Computed values

* alpha-cristobalite SiO2 (101) surface carrying 4.9 × 10¹⁴ NH2/cm², band of the symmetric N-H stretch of weakly hydrogen-bonded NH2 bonded to Si (2 modes per cell) at the reacting site after the step N-H* + HfCl4 → N-HfCl3* + HCl, 1.6 nm² cell: r²SCAN+rVV10 (remark: such values missed their lab check in r2SCAN+rVV10; one of several forms of this termination; the product may have lower forms) ω_harm (intensity-weighted mean) 3467 cm^-1, ν̃_harm with H replaced by ²H 2513 cm^-1